[GGA-PBEsol] Ba2LaSbO6 (space group Fm-3m) (remark: doubtful: it includes the strain energy of another functional's geometry): relative energy vs. the R3̄ polymorph = 13.94 meV per atom
[GGA-PBEsol] orthorhombic cadmium metatitanate (space group Pnma): relative energy vs. the R3̄ polymorph = 26.67 meV per atom
[r2SCAN+rVV10] orthorhombic magnesium ruthenium oxide MgRuO₃ (space group Pnma) (remark: doubtful: it includes the strain energy of another functional's geometry): relative energy vs. the R3̄ polymorph = 4.23 meV per atom
[GGA-PBE] monoclinic Ba₂BiTaO₆: relative energy vs. the R3̄ polymorph = -0.44 meV per atom
[GGA-PBEsol] VOF (space group P21/c) (remark: doubtful: it includes the strain energy of another functional's geometry): relative energy vs. the R3̄ polymorph = -34.62 meV per atom
[LAK] rhombohedral titanium iron oxide TiFeO₃ (space group R3c) (remark: doubtful: it includes the strain energy of another functional's geometry): relative energy vs. the R3̄ polymorph = 19.58 meV per atom